Computed values

Calculations on Ni2MnTa in P4/mmm, tetragonal with PET-OMat-S (machine-learned potential) yield a V/N of 12.6 A^3/atom. Calculations on Bi2Al3AgSe2 in P-4m2, tetragonal (at 2 gigapascals) with PET-OMat-S (machine-learned potential) yield a V/N of 28.2 A^3/atom. With r2SCAN, we obtain for Ga2Fe6N in P4/mmm, tetragonal (+2.4% biaxial strain parallel to (001), zero out-of-plane strain) a DOS near EF (about ±0.2 eV) of 0.558 states/eV per atom, a spin polarization near the Fermi level of -59.84 % and a largest local spin magnetic moment μ_spin of 2.772 Bohr magnetons. Calculations on TaSn2ScO6 in P4/mmm, tetragonal with LAK yield an electron band mass of 0.28 m_0.